- Mn4CSe2 (I4122): DFT (r2SCAN) magnetic moment 0.00 μB per atom
- Rh₂FeSi (I4/mmm): DFT (r2SCAN) magnetic moment 1.03 μB per atom
- BaAl₂ (Imma): DFT (r2SCAN) magnetic moment 0.00 μB per atom
- CsGaSe₃ (P2₁/c): r2SCAN+rVV10 magnetic moment 0.00 μB per atom
- ThPO₃F₃ (Pc): DFT (r2SCAN) magnetic moment 0.00 μB per atom
- GdZnI₅ (P4/n): DFT (r2SCAN) magnetic moment 0.00 μB per atom
- Ag₅Au₃Hg₄P₈ (P2/m): r2SCAN+rVV10 magnetic moment 0.00 μB per atom
- Cs2SiF6 (Fm-3m): hybrid DFT (HSE06) magnetic moment 0.00 μB per atom
- Ti₂W₂N₃ (R3̄m): DFT (r2SCAN) magnetic moment 0.00 μB per atom
- HP₂O₂F₃ (P1): r2SCAN+D4 magnetic moment 0.00 μB per atom
- NaNi₃Be₂Sb₂ (R3̄m): r2SCAN+rVV10 magnetic moment 0.00 μB per atom
- Cs₂Ni₃Sn₇ (P6/mmm): DFT (r2SCAN) magnetic moment 0.00 μB per atom
- CaIrCd₂ (Cmcm): DFT (r2SCAN) magnetic moment 0.00 μB per atom
- Y4ScNi2Bi (I4/mcm): DFT (r2SCAN) magnetic moment 0.00 μB per atom
- Bi₂InO₃I₃ (Pmmn): r2SCAN+rVV10 magnetic moment 0.00 μB per atom
- Zr5Bi3 (P63/mcm): DFT (PBE) magnetic moment 0.00 μB per atom
- Gd3GaS6 (P21/c): DFT (PBE) magnetic moment 0.70 μB per atom
- MgAl₂Te₄ (I4̄): HSEsol magnetic moment 0.00 μB per atom
- Li₃Mn₂Fe₃O₈ (Pc): DFT (r2SCAN) magnetic moment 0.31 μB per atom
- CeOs₂B₂ (Fddd): DFT (r2SCAN) magnetic moment 0.09 μB per atom
- Rb₃BO₃ (P6₃/m): DFT (PBE) magnetic moment 0.00 μB per atom
- C₂H₆OSe (P1̄): r2SCAN+D4 magnetic moment 0.00 μB per atom
- CoPt₄SnSe₁₂ (C2/m): r2SCAN+rVV10 magnetic moment 0.00 μB per atom
- Ca7YIr2 (Fd-3m): DFT (PBE) magnetic moment 0.00 μB per atom
- ordered Rb₀.₅Li₀.₅F (C2/c): DFT (r2SCAN) magnetic moment 0.00 μB per atom
- Na₂NiF₄ (P2₁/c): DFT (r2SCAN) magnetic moment 0.00 μB per atom
- Y₂NiWO₇ (Imma): DFT (r2SCAN) (remark: the magnetic order is undecided) magnetic moment 0.18 μB per atom
- BPN₂F₂ (Pc): optB86b-vdW magnetic moment 0.00 μB per atom
- Nb₂Ru₃Ge₂ (R3m): DFT (r2SCAN) magnetic moment 0.00 μB per atom
- CaMgSn₂N₄ (R3̄m): DFT (r2SCAN) magnetic moment 0.00 μB per atom
- Rb₂CoI₄ (P2₁/m): DFT (PBE) magnetic moment 0.00 μB per atom
- Rb₂KTlTe₄ (Pm): r2SCAN+rVV10 magnetic moment 0.00 μB per atom